Calculations on initially bare Si(111), with adatoms and rest atoms (2×2), after adsorbing 7.8 Br per nm² (1.53 nm² cell) with rev-vdW-DF2//r²SCAN+rVV10 (remark: a rebuilt layer, which a real surface needn't reach; r2SCAN+rVV10 missed its lab check on level shifts) yield a ΔE_vac vs. the unmodified surface (referenced to the potential deep in the slab) of 0.58 eV.